{"compound": "clean (010) face of orthorhombic NiSi (Pnma, shortest axis b)", "system": "surface Ni atom (bonded to 4 Si, and to C of the adsorbate; 0.3 Å above the adsorbate-free surface's top heavy atom) beside reacted Cr(CO)6 (split into C5CrO5 (on Ni and Si) and CO (on Ni)), coverage 0.89 per nm²", "method": "r2SCAN ΔSCF on r2SCAN+rVV10 geometries", "remark": "its lab check passed, but had no case like this; the thin slab distorts; the surface is metastable, as it has a lower form; other products may be lower", "Ni 2p3/2 binding energy shift relative to the substrate peak [eV]": -0.42, "Ni 2p3/2 core-level shift excluding final-state screening, relative to the same line of the substrate [eV]": -0.38, "final-state component of the Ni 2p3/2 CLS (referenced to the substrate line) [eV]": -0.04}